Computed values

DFT (r2SCAN) predicts that SrVGe$_{2}$O$_{7}$ in Cmcm has a largest spin moment on one atom of 1.050 μB. rSCAN predicts that rhombohedral BiFeO$_{3}$ in R3c (under uniaxial strain of +3% in the [0001] direction, other dimensions fixed) (remark: not the ground state) has a largest spin moment on one atom of 4.116 μB, an energy relative to the unstrained cell of 4.288 meV/atom and a uniaxial stress, positive in tension of 3.843 GPa. Experimentally, unstrained BiFeO3 (perovskite, R3c) has an ordered moment of 3.7 μB (for Fe, neutron diffraction).